α-cristobalite SiO2(101) with a single-silanol density of 4.9 nm⁻², band of the O-H stretch of hydrogen-bonded OH bonded to Si (one mode per cell) at the reacting site after the step O-Hf(C5H5)(OH)2* + H2O → O-Hf(OH)3* + CpH (earlier: HfCp(NMe2)3 binds at O-H and loses NMe2 as HNMe2, then H2O replaces the grafted group's NMe2 with OH, releasing HNMe2 (twice)), 1.6 nm² cell
functional: r2SCAN+rVV10
remark: not checked against measurements; the product may have lower forms
IR intensity per cell with the field normal to the surface: 440 km/mol

clean (2 × 1) Si(001) surface, band of the Si-H stretch of SiH bonded to three Si (one mode per cell) at the reacting site after the step GeH3CH3(g) → GeH2CH3* + H* (at the two atoms of one dimer (bare Si and bare Si)), 2.4 nm² cell
functional: r2SCAN+rVV10
remark: not checked against measurements; the product may have lower forms
IR intensity per cell with the field normal to the surface: 12 km/mol

a-InGaZnO4 (6.9 OH/nm²), band of the twist of SiH2 bonded to two O (one mode per cell) at the reacting site after the step O-SiH2(NHtBu)* + H2O → O-SiH2(OH)* + tBuNH2 (earlier: SiH2(NHtBu)2 binds at O-H and loses NHtBu as tBuNH2), 1.2 nm² cell
functional: PBEsol
remark: not checked against measurements; one small patch, and a learned potential made the glass; the product may have lower forms; rough, from few k-points
IR intensity per cell summed over both in-plane directions: 34 km/mol